Simulation summary

The bound F–vacancy pair, with the vacancy on the Os site, in OsAl [Pm-3m, #221] (nearest neighbors of F: 2 Al) was studied in r2SCAN+rVV10 on rescaled r2SCAN geometries (remark: not checked against measurements), where its interstitial F–vacancy binding energy without zero-point correction (positive = attractive) equals 3.28 eV and its trapping energy of interstitial fluorine at the vacancy (positive if trapping is favourable, including r2SCAN zero-point energy) equals 3.31 eV.
F trapped at a vacancy of N in ZrN [Fm-3m] (F next to 6 Zr) was studied in RPBE on rescaled r2SCAN geometries (remark: not checked against measurements), where its interstitial F–vacancy binding energy without zero-point correction (positive = attractive) equals 3.01 eV and its trapping energy of interstitial fluorine at the vacancy (positive if trapping is favourable, including r2SCAN zero-point energy) equals 3.06 eV.
The bound F–vacancy pair, with the vacancy on the N site, in TiAlN2 [I4_1/amd, #141] (F coordination: 3 Al + 3 Ti) was studied in r2SCAN meta-GGA (remark: not checked against measurements), where its interstitial F–vacancy binding energy without zero-point correction (positive = attractive) equals 5.84 eV and its E_bind(F_i–vacancy) incl. ZPE (attraction positive) equals 5.86 eV.
F at a vacancy trap site in W [Pm-3n, #223] (energetically most favorable W site, F adjacent to 3 W) was studied in r2SCAN meta-GGA (remark: not checked against measurements), where its interstitial F–vacancy binding energy without zero-point correction (positive = attractive) equals 3.37 eV and its E_bind(F_i–vacancy) incl. ZPE (attraction positive) equals 3.38 eV.